Simulation summary

transition-state theory on ωB97M-V//r²SCAN+rVV10 predicts that the reaction O-H* + Hf(NMe2)4 → O-Hf(NMe2)3* + HNMe2 (Hf(NMe2)4 = tetrakis(dimethylamido)hafnium) at a full inhibitor layer of dichlorodimethylsilane (bound by SiMe2Cl2 + H* → SiC2H6Cl* + HCl; 2.8 per nm²) on a-SiO2 with a surface OH coverage of 4.1 per nm² (A = 1.45 nm², P = 10 Pa) (remark: not checked against measurements; from a constrained structure, not a true saddle; one patch of a glass that a learned potential made; the slab has a lower form; with estimated vibrations) has an Arrhenius activation energy for reaction from the adsorbed state (250 °C) of 0.07 eV, a base-10 logarithm of the unimolecular rate constant from the adsorbed state in s⁻¹ at 250 °C of 9.2, a log10 of the back-reaction rate constant in s⁻¹ at 250 °C of 3.4 and a log10 of the reaction probability at 250 °C of -3.6. transition-state theory on r²SCAN+rVV10 gives the reaction Ru(C6H6)(chd·H)* + H2 → Ru(chd·H)(H2)* + C6H6 (with the co-reactant's H-H bond parted) on amorphous Si3N4 with 4.3 NH2 and 4.3 NH per nm², carrying the product of N-H* + Ru(C6H6)(chd) → N-Ru(C6H6)(chd·H)* (A = 1.16 nm², P = 10 Pa) (remark: not checked against measurements; a lower path may exist; its edge-sharing tetrahedra may be unusually reactive; one patch of a glass that a learned potential made; the precursor's own reaction is doubtful; the slab has a lower form) an Arrhenius activation energy for reaction from the adsorbed state (250 °C) of 0.43 eV, a log10(A / s⁻¹) for the reaction from the adsorbed state at 250 °C of 11.3, a base-10 logarithm of the unimolecular rate constant from the adsorbed state in s⁻¹ at 250 °C of 7.1, a log10 of the back-reaction rate constant in s⁻¹ at 250 °C of 5.7 and a log10 of the reaction probability at 250 °C of -5.6. transition-state theory on rev-vdW-DF2//r²SCAN+rVV10 predicts that the reaction O-H* + Hf(NMe2)4 → O-Hf(NMe2)3* + HNMe2 (Hf(NMe2)4 = tetrakis(dimethylamido)hafnium) at a full inhibitor layer of hexafluoroacetylacetone (enol) (bound by Hhfac + OH* → C5HO2F6* + H2O; 2.5 per nm²) on amorphous HfO2 with 6.7 OH per nm² (1.19 nm² cell, gas at 10 Pa) (remark: not checked against measurements; a surface atom is drawn up, over an unknown barrier; an unconfirmed saddle; one patch of a glass that a learned potential made; with estimated vibrations) has an Arrhenius activation energy for reaction from the adsorbed state (250 °C) of 2.29 eV, a base-10 logarithm of the unimolecular rate constant from the adsorbed state in s⁻¹ at 250 °C of -12.2, a log10 of the back-reaction rate constant in s⁻¹ at 250 °C of 9.8 and a log10 of the reaction probability at 250 °C of -27.1. transition-state theory on r²SCAN+rVV10 gives the reaction O-H* + Ru(tmm)(CO)3 → O-Ru(CO)3(tmm·H)* (Ru(tmm)(CO)3 = tricarbonyl(trimethylenemethane)ruthenium) at a full inhibitor layer of acetylacetone (enol) (bound by Hacac + OH* → C5H7O2* + H2O; 3.6 per nm²), less one molecule per cell, on a-Al2O3 with a surface OH coverage of 7.2 per nm² (A = 1.11 nm², P = 10 Pa) (remark: not checked against measurements; an unconfirmed saddle; one patch of a glass that a learned potential made; the slab has a lower form; with estimated vibrations) an Arrhenius activation energy for reaction from the adsorbed state (250 °C) of 1.64 eV, a log10(A / s⁻¹) for the reaction from the adsorbed state at 250 °C of 12.0, a base-10 logarithm of the unimolecular rate constant from the adsorbed state in s⁻¹ at 250 °C of -3.8, a log10 of the back-reaction rate constant in s⁻¹ at 250 °C of 4.2 and a log10 of the forward rate per site in s⁻¹ at 250 °C, ignoring the reverse reaction of -13.9. transition-state theory on optB88-vdW//r²SCAN+rVV10 predicts that the reaction [C4H9S]* + MoCl5 → Cl* + [C4H9S]MoCl4 at a full inhibitor layer of butanethiol (bound by BuSH → C4H9S* + ½ H2; 5.6 per nm²), less one molecule per cell, on TiN (100), bare (A = 1.78 nm², P = 10 Pa) (remark: not checked against measurements; from a constrained structure, not a true saddle; the adsorbed precursor is ionized, so this holds only at about one per cell; the reference layer relaxed to a lower form; the top may be a constrained point on the way into the layer; with estimated vibrations) has an Arrhenius activation energy for reaction from the adsorbed state (400 °C) of 0.82 eV and a base-10 logarithm of the unimolecular rate constant from the adsorbed state in s⁻¹ at 400 °C of 6.0. transition-state theory on r²SCAN+rVV10 predicts that the reaction Ru(dmbd)(CO)3 → Ru(dmbd)(CO)2* + CO* (Ru(dmbd)(CO)3 = tricarbonyl(2,3-dimethylbutadiene)ruthenium) at a full inhibitor layer of pyridine (bound by pyridine → pyridine*; 2.5 per nm²), less one molecule per cell, on bare Ru(0001) (1.57 nm² cell, gas at 10 Pa) (remark: not checked against measurements; an unconfirmed saddle; with estimated vibrations) has an Arrhenius activation energy for reaction from the adsorbed state (250 °C) of 0.09 eV, a log10(A / s⁻¹) for the reaction from the adsorbed state at 250 °C of 13.1, a base-10 logarithm of the unimolecular rate constant from the adsorbed state in s⁻¹ at 250 °C of 12.2, a log10 of the back-reaction rate constant in s⁻¹ at 250 °C of 7.2 and a log10 of the reaction probability at 250 °C of 0.0. transition-state theory on optB88-vdW//r²SCAN+rVV10 gives the reaction Hf(MeCp)2Me(OMe) → C14H19HfO* + H* (by C-H scission; Hf(MeCp)2Me(OMe) = methoxo(methyl)bis(methylcyclopentadienyl)hafnium) at a full inhibitor layer of butanal (bound by butanal → C4H7O* + ½ H2; 4.0 per nm²), less one molecule per cell, on bare W(110) (1.48 nm² cell, gas at 10 Pa) (remark: not checked against measurements; with estimated vibrations) an Arrhenius activation energy for reaction from the adsorbed state (250 °C) of 1.11 eV, a base-10 logarithm of the unimolecular rate constant from the adsorbed state in s⁻¹ at 250 °C of 0.0, a log10 of the back-reaction rate constant in s⁻¹ at 250 °C of 7.5 and a log10 of the reaction probability at 250 °C of -7.2. transition-state theory on optB88-vdW//r²SCAN+rVV10 gives the reaction RuO4 → RuO3* + O* at a full inhibitor layer of HCOOH (bound by HCOOH → CHO2* + ½ H2; 6.7 per nm²), less one molecule per cell, on clean Cu(111) (A = 1.48 nm², P = 10 Pa) (remark: not checked against measurements; from a constrained structure, not a true saddle; its electronic state is in doubt; the inhibitors move aside, over an unknown barrier; with estimated vibrations) an Arrhenius activation energy for reaction from the adsorbed state (250 °C) of 1.04 eV, a base-10 logarithm of the unimolecular rate constant from the adsorbed state in s⁻¹ at 250 °C of 3.1, a log10 of the back-reaction rate constant in s⁻¹ at 250 °C of 2.8 and a log10 of the forward rate per site in s⁻¹ at 250 °C, ignoring the reverse reaction of 3.1. transition-state theory on rev-vdW-DF2//r²SCAN+rVV10 predicts that the reaction Ru(EtCp)2 → C14H17Ru* + H* (by C-H scission; Ru(EtCp)2 = bis(ethylcyclopentadienyl)ruthenium) on clean Mo(110) (A = 1.12 nm², P = 10 Pa) (remark: this method missed its lab check on sticking probabilities; crowded by its periodic images; the adsorbed molecule has a nearly broken bond) has an Arrhenius activation energy for reaction from the adsorbed state (250 °C) of 0.28 eV and a base-10 logarithm of the unimolecular rate constant from the adsorbed state in s⁻¹ at 250 °C of 10.8. transition-state theory on rev-vdW-DF2//r²SCAN+rVV10 gives the reaction O-H* + HfCl4 → O-HfCl3* + HCl at a full inhibitor layer of bis(dimethylamino)dimethylsilane (bound by SiMe2(NMe2)2 + H* → SiC4H12N* + C2H7N; 2.0 per nm²) on a-TiO2 with a surface OH coverage of 4.1 per nm² (A = 1.46 nm², P = 10 Pa) (remark: not checked against measurements; from a constrained structure, not a true saddle; one patch of a glass that a learned potential made; the products lie above the transition state; with estimated vibrations) an Arrhenius activation energy for reaction from the adsorbed state (250 °C) of 0.47 eV, a base-10 logarithm of the unimolecular rate constant from the adsorbed state in s⁻¹ at 250 °C of 8.6 and a log10 of the reaction probability at 250 °C of -1.1. transition-state theory on optB88-vdW//r²SCAN+rVV10 gives the reaction SiMe3(NMe2) → C5H14NSi* + H* (by C-H scission; SiMe3(NMe2) = (dimethylamino)trimethylsilane) on bare WC(0001), ending in W (A = 0.88 nm², P = 10 Pa) (remark: r2SCAN+rVV10 missed its lab check on sticking probabilities; a lower, reacted state exists) an Arrhenius activation energy for reaction from the adsorbed state (250 °C) of 0.28 eV, a base-10 logarithm of the unimolecular rate constant from the adsorbed state in s⁻¹ at 250 °C of 9.1, a log10 of the back-reaction rate constant in s⁻¹ at 250 °C of -4.0 and a log10 of the reaction probability at 250 °C of -0.1. transition-state theory on r²SCAN+rVV10 predicts that the reaction O-H* + HfCpCl3 → O-Hf(C5H5)Cl2* + HCl (HfCpCl3 = trichloro(cyclopentadienyl)hafnium) on a-WO3 with 4.1 OH/nm² (W native oxide model) (A = 1.46 nm², P = 10 Pa) (remark: this method missed its lab check on sticking probabilities; a lower path may exist; one patch of a glass that a learned potential made) has an Arrhenius activation energy for reaction from the adsorbed state (250 °C) of 0.51 eV, a log10(A / s⁻¹) for the reaction from the adsorbed state at 250 °C of 11.5, a base-10 logarithm of the unimolecular rate constant from the adsorbed state in s⁻¹ at 250 °C of 6.6, a log10 of the back-reaction rate constant in s⁻¹ at 250 °C of 11.1 and a log10 of the reaction probability at 250 °C of -0.9.